orthorhombic BaYAgTe₃ in Cmcm, #63
functional: strained cells' stresses (r²SCAN+rVV10)
longitudinal (P-wave) modulus fed into AMSET: 68 GPa

rhombohedral Bi2Te3 in R-3m
functional: strained cells' stresses (r²SCAN+D4)
longitudinal (P-wave) modulus fed into AMSET: 49 GPa

Be4Te3Se in P-4m2, temperature: 300, carriers: electrons, doping: 19
functional: strained cells' stresses (r²SCAN+rVV10)
longitudinal (P-wave) modulus fed into AMSET: 126 GPa

monoclinic As₂Se₂S in C2/m, #12
functional: strained cells' stresses (r²SCAN+rVV10)
longitudinal (P-wave) modulus fed into AMSET: 52 GPa

hexagonal Ba₃(BO₃)As in P6₃/mmc, #194
functional: strained cells' stresses (r²SCAN+rVV10)
longitudinal (P-wave) modulus fed into AMSET: 92 GPa

Ca3SbN in Pm-3m, temperature: 600, bands: hse06, carriers: holes, doping: 19
functional: strained cells' stresses (r²SCAN)
longitudinal (P-wave) modulus fed into AMSET: 135 GPa

Rb2ZrTe3 in P21/c
functional: strained cells' stresses (r²SCAN+rVV10)
longitudinal (P-wave) modulus fed into AMSET: 25 GPa

rhombohedral ordered CdTe₀.₅Se₀.₅ in R3m, #160
functional: strained cells' stresses (r²SCAN+rVV10)
longitudinal (P-wave) modulus fed into AMSET: 66 GPa

monoclinic PbLa₂Te₄ in C2/m, #12
functional: strained cells' stresses (r²SCAN+rVV10)
longitudinal (P-wave) modulus fed into AMSET: 50 GPa

Ga2SiS in I-42d
functional: strained cells' stresses (r²SCAN)
longitudinal (P-wave) modulus fed into AMSET: 124 GPa

monoclinic Cu₂ZnGeTe₂S₂ in C2, #5
functional: strained cells' stresses (r²SCAN)
longitudinal (P-wave) modulus fed into AMSET: 107 GPa

rocksalt calcium oxide, temperature: 300, carriers: electrons, doping: 19
functional: strained cells' stresses (r²SCAN+rVV10)
longitudinal (P-wave) modulus fed into AMSET: 232 GPa

monoclinic ordered Sr₀.₅Ca₀.₅O₂ in C2, #5
functional: strained cells' stresses (r²SCAN+rVV10)
longitudinal (P-wave) modulus fed into AMSET: 139 GPa

tetragonal Ga₄SnSb₂Te in I4̄2m, #121, temperature: 900, carriers: electrons, doping: 19
functional: strained cells' stresses (r²SCAN+rVV10)
longitudinal (P-wave) modulus fed into AMSET: 92 GPa

orthorhombic ZnIn₂GeN₄ in Pmn2₁, #31, temperature: 900, bands: hse06, carriers: electrons, doping: 19
functional: strained cells' stresses (r²SCAN)
longitudinal (P-wave) modulus fed into AMSET: 254 GPa

Mg4Se3S in R3m
functional: strained cells' stresses (r²SCAN+rVV10)
longitudinal (P-wave) modulus fed into AMSET: 77 GPa

tetragonal ordered Mg₀.₅Cd₀.₅Te in P4̄m2, #115
functional: strained cells' stresses (r²SCAN+rVV10)
longitudinal (P-wave) modulus fed into AMSET: 58 GPa

chalcopyrite silver aluminum sulfide
functional: strained cells' stresses (r²SCAN)
longitudinal (P-wave) modulus fed into AMSET: 97 GPa

Mg3SeS2 in Cc
functional: strained cells' stresses (r²SCAN)
longitudinal (P-wave) modulus fed into AMSET: 83 GPa

tetragonal ordered ZnSn₀.₅Ge₀.₅As₂ in I4̄, #82
functional: strained cells' stresses (r²SCAN)
longitudinal (P-wave) modulus fed into AMSET: 118 GPa

monoclinic Mg₂ZnS₃ in Cc, #9
functional: strained cells' stresses (r²SCAN+rVV10)
longitudinal (P-wave) modulus fed into AMSET: 99 GPa

SrZn2N2 in P-3m1
functional: strained cells' stresses (r²SCAN)
longitudinal (P-wave) modulus fed into AMSET: 233 GPa

cerussite (lead carbonate)
functional: strained cells' stresses (r²SCAN+rVV10)
longitudinal (P-wave) modulus fed into AMSET: 102 GPa

orthorhombic Na₂PtO₂ in Immm, #71
functional: strained cells' stresses (r²SCAN)
longitudinal (P-wave) modulus fed into AMSET: 120 GPa